Computed values

monoclinic ZrO2 (P21/c), Ni on Zr's site, charge -2, spin 1, about C1 symmetry, nucleus: O with 2 Zr at 1.97 to 2.09 Å and 1 Ni at 1.98 Å, 1.98 Å from the atom with the most spin by r2SCAN on HSE06 geometries (remark: in a test radical the isotropic part was over 25% off the all-electron value) => ¹⁷O isotropic hyperfine coupling constant -25.1 MHz, anisotropic ¹⁷O hyperfine coupling constant b (A∥ = a + 2b) -5.44 MHz
wurtzite GaN (P63mc), Al on Ga's site next to interstitial Be, charge +2, Cs symmetry, local vibrational mode: the 6th highest of 10 found about its light atoms, in a phonon gap by r²SCAN (remark: further local modes may be missing) => fraction of the mode's kinetic energy localized on the defect's Al atom 0.03, polar angle θ of the displacement relative to c (defect Be) 26 degrees
all-amorphous HfO2-on-Al2O3 stack, O atom (bonded to 3 Al at 1.77 to 1.83 Å; 2.4 Å from the defect's centre; 3.8 Å into the amorphous Al2O3 from the interface) at an O vacancy (charge +2; 3.1 Å into the amorphous Al2O3 from the interface) in a stack by HSE06 (remark: one small model of the interface; atoms move off their sites; the defect has rebonded away from its first site) => ground-state IAO charge of O -0.89 e
rutile-phase TiO2 containing 1 In and 1 Sb in place of Ti atoms per 16 formula units, putative ground state (lowest found), stress-free, Fmm2, axes of the ideal rutile cell, a ≤ b by LDA (remark: not checked against measurements; the rutile cell can't hold a distortion that may lower it; functionals disagree on whether it's polar; the cell is polar, so this may be a frozen ferroelectric's response; undoped rutile TiO2 comes out much too soft; includes local shifts around the defects) => formal-charge ionic polarization 5.8 μC/cm2
TaN (31-41) twin boundary (WC type) by r2SCAN + Landauer transport (remark: this method missed its lab check on pure metals' clean boundaries; sensitive to the cell, as the crystal has few channels) => RA product 48.9 fΩ m², 1 − T̄ (T̄ = mean electron transmission probability) 62.6 %, Landauer conductance per unit area 0.01282 ×10¹⁵ S/m²
MoOI3 adsorbed on the Si-terminated Mo5Si3(110) surface by detailed balance with unit sticking on rev-vdW-DF2 (remark: this method missed its lab check on binding energies) => log10 of the desorption rate constant in s⁻¹ at 200 °C -23.2, log10 of the desorption rate constant in s⁻¹ at 300 °C -15.7, log10 of the desorption rate constant in s⁻¹ at 400 °C -10.4
uncovered (111) face of iridium, band of the Ir-C stretch of CH2 bonded to C and Ir (mixed with the skeletal bend at CH bonded to two C, Ir and Pt; skeletal bend at C bonded to three C and Pt; one mode per cell) at the reacting site after the step Pt(MeCp)Me3 → C9H15Pt* + H* (Pt(MeCp)Me3 dissociates at a C-H bond of the ring's methyl), supercell cross-section 1.0 nm² by PBEsol (remark: such values missed their lab check in r2SCAN+rVV10; the product may have lower forms) => harmonic vibrational wavenumber ν̃ 474 1/cm
pristine monoclinic HfO2(001), surface Hf atom (bonded to 6 O, and to Cl of the adsorbate; 1.0 Å below the adsorbate-free surface's top heavy atom) beside reacted TaCl5 (split into Cl4Ta (on Hf and O) and Cl (on Hf)), surface coverage 0.95 nm⁻² by PBEsol ΔSCF on r2SCAN+rVV10 geometries (remark: its lab check passed, but had no case like this; the surface is metastable, as it has a lower form; its calibration, in a metal, may not carry over; other products may be lower; less sure for a transition metal in a compound) => EB(Hf 4f7/2) (adsorbate-free surface E_vac = 0, calibrated to one experimental line) 22.06 eV
cubic Al (Fm-3m), vacancy-mediated migration of Ag, Al-site substitutional–vacancy pair, vacancy also on the Al site by optB86b-vdW on r2SCAN geometries (remark: the same calculation in r2SCAN missed its lab check on differences between solutes) => diffusion activation energy at the equilibrium vacancy concentration 1.04 eV, activation energy for diffusion with a frozen-in vacancy concentration 0.52 eV
amorphous oxide with a metal composition of In:Ga:Zn = 1:4:1, O atom (bonded to 2 Ga and 1 Zn; to 3 Ga and 1 Zn without the defect; 3.08 Å from the defect) at interstitial H (charge -1; as a hydroxyl; nearest metals Ga at 2.2 Å, Ga at 2.7 Å, Ga at 2.7 Å, Ga at 2.8 Å and In at 3.0 Å) by r²SCAN (remark: not checked against measurements; a learned potential made the glass; metals trap two of the electrons, and in HSE06 such forms are almost never as stable as charge +1; includes a lasting rearrangement of the glass; without the cell's charged background, about 0.2 eV higher per unit of positive charge; with the core hole its sign may differ) => initial-state O 1s core-level shift (CLS) from the mean O binding energy in the defect-free film 0.31 eV, O 1s BE shift (initial state only, same atom, defective minus pristine) -0.02 eV
(CH3)3CNH2 on Rh(111) with 1.3 hfac nm⁻² preadsorbed, 1.57 nm² cell, hfac: hexafluoroacetylacetonate by RPBE//rev-vdW-DF2 (remark: the same calculation in rev-vdW-DF2 missed its lab check on clean surfaces) => adsorption energy, with more negative values meaning stronger binding -0.33 eV
RhAl (Pm-3m), dissolved La, rich limits set by the pure elements or spontaneous vacancies, ignoring other compounds by optB86b-vdW on r2SCAN geometries (remark: the same calculation in r2SCAN missed its lab check; may not be converged with the cell's size; this route is in doubt) => activation energy for Rh-vacancy-mediated diffusion at equilibrium under Rh-rich conditions, referenced to the most stable site 8.83 eV, activation energy for Rh-vacancy-mediated diffusion at equilibrium under Al-rich conditions, referenced to the most stable site 3.64 eV
α-cristobalite SiO2(101) with a surface OCH3 density of 4.9 nm⁻², etch step (*O)3Si(OCH3) + HCl(g) → (*O)3SiCl + CH3OH(g) (HCl replacing OCH3), supercell cross-section 1.63 nm² by r2SCAN+rVV10 => position of the slab's highest filled level prior to reaction, with the vacuum level set to zero -6.72 eV, slab conduction band minimum (CBM) including surface states, relative to vacuum, before reaction -0.48 eV, outward dipole moment of the cell at the TS relative to the unreacted surface -0.02 e Å
diamond (C), B interstitial defect, μ_tot(q = -1) = 0 μB, μ_tot(q = -2) = 1 μB, q = -1 in a metastable atomic configuration by HISS + one-dimensional multiphonon theory with HSE06 coupling (remark: the same atoms are lower as another defect; a lower electronic state was found; such values missed their lab check badly, and real capture can be far faster) => direct multiphonon electron capture cross-section at room temperature, charge state -1 4.9e-19 cm²
NH3 adsorbed on Mo(110) precovered with 1.1 PhMe per nm², 1.75 nm² cell by rev-vdW-DF2 => net Bader charge of the adsorbate 0.03 e, work function shift upon adsorption -0.31 eV, wavenumber of the stiffest harmonic adsorbate mode 3419 1/cm
SiH4 at Si-terminated MoSi2(112) (tetragonal polymorph) precovered by 1.8 C6H6 per nm², cell cross-section 1.65 nm^2 by optB88-vdW//rev-vdW-DF2 (remark: the same calculation in rev-vdW-DF2 missed its lab check on clean surfaces) => adsorption energy, with more negative values meaning stronger binding -0.39 eV
perovskite-structured NaTaO3, (001) epilayer, +2% equibiaxial strain, Amm2, pseudocubic axes chosen so that a ≤ b by LDA (remark: the same calculation in r2SCAN+rVV10 missed its lab check; the cell is polar, so this may be a frozen ferroelectric's response; its symmetry isn't settled; r2SCAN+rVV10 missed a lab check of how strain shifts anatase's soft mode; the soft mode is very sensitive to the pseudopotentials) => soft-mode frequency ωs in the a direction 57 1/cm, soft TO mode frequency for E ∥ b 50 1/cm, soft-mode wavenumber along c 14 1/cm, soft-mode fraction of the ionic dielectric constant along a 0.87, soft-mode fraction of the ionic dielectric constant along b 0.86, soft-mode dielectric strength normalised to the sum over all polar phonons (E ∥ c) 0.17
uncovered (111) face of platinum, surface Pt atom (bonded to H and 9 Pt; 0.1 Å above the adsorbate-free surface's top heavy atom; one of 2 alike) beside reacted dicobalt hexacarbonyl tert-butylacetylene (split into C12H9Co2O6 (on Pt) and H (on Pt)), surface coverage 0.94 nm⁻² by RPBE ΔSCF on r2SCAN+rVV10 geometries (remark: its lab check passed, but had no case like this; other products may be lower) => Pt 4f7/2 core-level binding energy (CLBE, Fermi-level reference, aligned to one measured peak) 70.89 eV, Pt 4f7/2 chemical shift referenced to the substrate's own Pt 4f7/2 line -0.17 eV
F⁻ attack on a Ge(OH)3-OGe(OH)3 cluster representing GeO2 with Ge–O bond rupture in aqueous medium, associative attack at 1 molar etchant, with 2 more water molecules included explicitly by B3LYP-D4/C-PCM (remark: this method missed its lab check) => free energy difference at 25 °C between the two points that fix the ωB97M-V barrier (upper minus lower) 46.3 kJ/mol
tetragonal SnO2 (P42/mnm) doped with 5.7×10²⁰ cm⁻³ As (2.08% of the Sn sites), regularly spaced neutral dopants, constrained to the pristine r2SCAN cell, no SO coupling by r²SCAN (remark: the same calculation in HSE06 missed its lab check) => Burstein–Moss shift ΔEBM (undoped host, rigid bands, same electron concentration) 1.027 eV, optical effective mass for the same electron doping modeled by a rigid Fermi-level shift in the undoped host 0.344 m0, rigid-band unscreened plasma energy of the pristine host at equal electron density 1.52 eV
amorphous In-Ga oxide (In:Ga = 3:1), In atom (neighbours O at 2.01, 2.12, 2.16 and 2.23 Å; H at 1.84 Å; nearest metal In at 3.29 Å; 1.84 Å from the defect) at an O vacancy holding two H (charge 0; as two H on metals; the missing O was bonded to 4 In; nearest metals In at 2.2 Å, In at 2.2 Å, In at 2.2 Å, In at 2.4 Å and In at 3.7 Å) by HSE06 ΔSCF on r2SCAN geometries (remark: not checked against measurements; a learned potential made the glass) => In 3d BE shift vs. mean In BE of the defect-free film 0.10 eV
SiH3N(CH3)2 + PH3 → CH3N(CH3)SiH2PH2 + H2 (gas-phase protonolysis) by CCSD(T)//ωB97X-D3(BJ) (remark: the same calculation in ωB97M-V missed its lab check on activation energies) => activation enthalpy at 298 K relative to the separated reactants on the singlet surface 221.0 kJ/mol
(110) surface of germanium with every outermost atom terminated by a single hydrogen atom, etch step (*Ge)(*GeH)2GeH + Br(g) → (*Ge)(*GeH)2Ge• + HBr(g) (Br• taking H), supercell cross-section 1.36 nm² by rev-vdW-DF2//r2SCAN+rVV10 (remark: not checked against measurements; other bonds change too) => desorption energy of the gas-phase product 0.30 eV
β-Ga2O3 (C2/m), N on O's site next to interstitial H, on the O site with 3 Ga neighbours at a mean 1.87 Å, net spin 1 μB at charge +1 and 0 μB at charge 0, in a metastable form at charge 0 by r²SCAN (remark: one charge is never the lowest (negative U); such values missed their lab check) => Franck–Condon shift dFC in charge state +1, from the geometry of charge state 0 1.01 eV, electron–phonon coupling strength (Huang–Rhys factor) in charge state +1, from the geometry of charge state 0 22, 1D effective phonon energy ħΩ, charge +1, +1/0 CCD 40 meV, Franck–Condon shift dFC in charge state 0, from the geometry of charge state +1 1.03 eV, electron–phonon coupling strength (Huang–Rhys factor) in charge state 0, from the geometry of charge state +1 21, 1D effective phonon energy ħΩ, charge 0, +1/0 CCD 42 meV
A-type La2O3, defect pair of La-site Hf and a La-site vacancy, charge -3, spin 1/2, about C1 symmetry, nucleus: Hf with 5 O at 1.99 to 2.13 Å, part of the defect, 4.05 Å from the atom with the most spin by HSE06 (remark: not fully relaxed; probably depends on the cell's size) => local spin population from Voronoi analysis 0.011 electrons, l = 0 projected spin population in the atom's PAW sphere 0.001 electrons, atomic d spin population ρd (PAW sphere) 0.009 electrons
homogeneous gas reaction Ga(CH3)3 + GeH2 → Ga(GeH2CH3)(CH3)2 (bond insertion) by ωB97X-D3(BJ) => ΔSr(T = 298 K, P = 1 bar) -142.9 J/(mol K), change in zero-point energy on reaction 16.1 kJ/mol
shorted MFM stack of RuAl(110)/o-Hf0.5Zr0.5O2(001) (Pca21)/RuAl(110), 8 cation planes thick, ordered alloy, CsCl-type RuAl strained to fit the film, abrupt single-domain model, polarization counted from cubic fluorite, with 1/2 F added for each outermost cation at its top interface by r2SCAN+rVV10 (remark: not checked against measurements) => shift in the average of the top and bottom electron barriers on switching the polarization from down to up 0.31 eV, Eup − E_down per unit area -0.35 J m⁻², top electrode (TE) bias at which neither polarisation direction is energetically favoured (first-order approximation) 0.30 V
RuTi (Pm-3m), Hf migration by the vacancy mechanism, starting from Hf on Ru's site and a vacancy of Ru, whose lowest pair has Hf moved to Ti's site by RPBE on r2SCAN geometries (remark: not checked against measurements; a structure wasn't relaxed in its final electronic state; an upper bound; activation energies built on it missed their lab check) => migration energy for three-dimensional diffusion 4.22 eV, maximum saddle-point energy of the dopant-moving jumps, with the lowest dopant–vacancy pair as zero 1.64 eV
cubic ordered Mg0.125Zn0.875Se (F-43m), Mg-site C, alloy with ordered site occupancies by r2SCAN with HSE06 band edges (remark: the host's gap may be too narrow) => E(2+/+) - E_VBM 0.86 eV, E_CBM - E(2+/+) 1.64 eV, E(+/0) - E_VBM 1.37 eV, E_CBM - E(+/0) 1.13 eV
(100) surface of Si0.5Ge0.5 in the 2×1 reconstruction with one H at each end of every dimer, etch step (*Ge)2(*SiH)Ge• + HF(g) → (*Ge)2(*SiH)GeF + H(g) (the dangling bond taking F from HF), supercell cross-section 1.22 nm² by r2SCAN+rVV10 (remark: one random arrangement of the alloy) => ZPE(separated products) − ZPE(separated reactants) -0.19 eV
cubic BN (F-43m) with Cd on 1.56% of the B sites (1.3×10²¹ cm⁻³), periodic array of neutral dopants, at the undoped r2SCAN lattice, no spin-orbit coupling by HSE06 on r2SCAN geometries (remark: not checked against measurements; the valence band edge is ill-defined) => calculated center of gravity of the majority-spin in-gap impurity band relative to the valence-band maximum 0.35 eV, calculated E_min − E_VBM for the majority-spin impurity band in the gap 0.22 eV, calculated top of the majority-spin in-gap impurity band relative to the VBM 0.46 eV, electron filling of the in-gap majority-spin dopant band 100 %, degree of localisation on Cd of the majority-spin impurity band in the gap 17 %, contribution of the atoms neighboring Cd to the majority-spin in-gap impurity band 38 %
the reaction AlCl3* → AlCl2* + Cl* on Al-terminated Al3Ta(110) precovered with 8.6 Cl per nm², 1.4 nm² cell by RPBE//rev-vdW-DF2 (remark: the layer has a lower arrangement that the search missed; the barrier may be far too high, as the path may not begin at the reactant's lowest pose; the surface itself rearranges; may include a further rebuilding of the surface; no saddle, and the path may rise further) => apparent barrier along the proposed path, referenced to the gas-phase reactant 3.08 eV